Compound; System; Functional; Remark; Result
Ar + Ta system (two neutral atoms in free space); lowest electronic state found, unrestricted calculation; scalar-relativistic r2SCAN; -; "net unpaired electron count at an internuclear distance of 0.7 Å 3; net unpaired electron count at an internuclear distance of 0.8 Å 3; net unpaired electron count at an internuclear distance of 0.9 Å 1; net unpaired electron count at an internuclear distance of 1 Å 1; net unpaired electron count at an internuclear distance of 1.1 Å 1; net unpaired electron count at an internuclear distance of 1.2 Å 1"
subsurface interstitial O under the Si-terminated CoSi2(111) surface; 2.0 O atoms/nm², most stable site 2.58 to 5.16 Å deep; RPBE on rescaled rev-vdW-DF2 geometries; "the same calculation in rev-vdW-DF2 missed its lab check on pure metals; the thin clean slab is slightly more stable with its upper planes slid"; "reaction energy for H2O(g) → O(absorbed) + H2(g) (negative if exothermic) 1.57 eV; E_rel with respect to O_ads 1.41 eV"